DFT results

## NaFe2O3 (P21)
r2SCAN+U results
remark: the magnetic order is undecided
maximum atomic magnetic moment μ_max: 3.90 μ_B
saturation magnetic polarisation Js: 0.18 T
energy of the lowest non-ferromagnetic order relative to the ferromagnetic state: -50.2 meV per magnetic atom

## hafnium cobalt boride (HfCo₃B) (Pm3̄m)
DFT (r2SCAN) results
maximum atomic magnetic moment μ_max: 0.70 μ_B
saturation magnetic polarisation Js: 0.00 T
Fermi-level spin polarization magnitude: 0.0 %
energy of the lowest non-ferromagnetic order relative to the ferromagnetic state: -59 meV per magnetic atom

## LuTaFe4 (F-43m)
DFT (r2SCAN) results
maximum atomic magnetic moment μ_max: 2.48 μ_B
saturation magnetic polarisation Js: 1.00 T
Fermi-level spin polarization magnitude: 0.0 %

## Li₃Co₂(PO₄)(P₂O₇) (C2)
r2SCAN+U results
maximum atomic magnetic moment μ_max: 2.61 μ_B
saturation magnetic polarisation Js: 0.00 T
energy of the lowest non-ferromagnetic order relative to the ferromagnetic state: -2 meV per magnetic atom

## K3Li4Fe2S6 (C2/m)
DFT (r2SCAN) results
maximum atomic magnetic moment μ_max: 3.46 μ_B
saturation magnetic polarisation Js: 0.00 T
energy of the lowest non-ferromagnetic order relative to the ferromagnetic state: -11 meV per magnetic atom

## cesium silver fluoride (Cs₂AgF₆) (I4/mmm)
r2SCAN+rVV10 results
remark: the magnetic order is undecided
maximum atomic magnetic moment μ_max: 0.37 μ_B
saturation magnetic polarisation Js: 0.00 T
energy of the lowest non-ferromagnetic order relative to the ferromagnetic state: -1 meV per magnetic atom

## Co₂VSn intermetallic (Fm3̄m)
DFT (r2SCAN) results
maximum atomic magnetic moment μ_max: 1.20 μ_B
saturation magnetic polarisation Js: 0.66 T
Fermi-level spin polarization magnitude: 100 %
energy of the lowest non-ferromagnetic order relative to the ferromagnetic state: 82 meV per magnetic atom
measured: saturation moment per atom = 0.302 μB (L2_1 Heusler)

## lithium chromium selenide (LiCrSe₂) (Fd3̄m)
DFT (r2SCAN) results
maximum atomic magnetic moment μ_max: 2.97 μ_B
saturation magnetic polarisation Js: 0.47 T
energy of the lowest non-ferromagnetic order relative to the ferromagnetic state: 13.2 meV per magnetic atom

## potassium manganese sulfide (K₃MnS₄) (I4̄3m)
DFT (r2SCAN) results
maximum atomic magnetic moment μ_max: 1.89 μ_B
saturation magnetic polarisation Js: 0.00 T
energy of the lowest non-ferromagnetic order relative to the ferromagnetic state: -10 meV per magnetic atom

## potassium silver iron chloride (K₂AgFeCl₆) (P2₁/c)
r2SCAN+U+rVV10 results
maximum atomic magnetic moment μ_max: 4.02 μ_B
saturation magnetic polarisation Js: 0.00 T
energy of the lowest non-ferromagnetic order relative to the ferromagnetic state: -29 meV per magnetic atom

## Cr₂IrPt₅ intermetallic (Cmmm)
DFT (PBE) results
maximum atomic magnetic moment μ_max: 2.61 μ_B
saturation magnetic polarisation Js: 0.48 T
Fermi-level spin polarization magnitude: 50 %
energy of the lowest non-ferromagnetic order relative to the ferromagnetic state: 71 meV per magnetic atom

## barium manganese bismuth oxide (Ba₂Mn₂Bi₂O) (P6₃/mmc)
DFT (r2SCAN) results
maximum atomic magnetic moment μ_max: 3.69 μ_B
saturation magnetic polarisation Js: 0.00 T
energy of the lowest non-ferromagnetic order relative to the ferromagnetic state: -88 meV per magnetic atom

## Zr₃Pt₂Ga intermetallic (Fd3̄m)
DFT (r2SCAN) results
remark: the magnetic order is undecided
maximum atomic magnetic moment μ_max: 0.23 μ_B
saturation magnetic polarisation Js: 0.14 T
Fermi-level spin polarization magnitude: 32 %

## LiCuSbO₄ (Imma)
DFT (r2SCAN) results
remark: the magnetic order is undecided
maximum atomic magnetic moment μ_max: 0.67 μ_B
saturation magnetic polarisation Js: 0.15 T
energy of the lowest non-ferromagnetic order relative to the ferromagnetic state: 0.0 meV per magnetic atom

## CeAg₄Bi intermetallic (F4̄3m)
DFT (r2SCAN) results
maximum atomic magnetic moment μ_max: 1.14 μ_B
saturation magnetic polarisation Js: 0.00 T
Fermi-level spin polarization magnitude: 0.0 %
energy of the lowest non-ferromagnetic order relative to the ferromagnetic state: -4 meV per magnetic atom

## barium copper niobium oxide (Ba₂CuNbO₆) (R3̄m)
DFT (r2SCAN) results
maximum atomic magnetic moment μ_max: 1.03 μ_B
saturation magnetic polarisation Js: 0.17 T
energy of the lowest non-ferromagnetic order relative to the ferromagnetic state: 7 meV per magnetic atom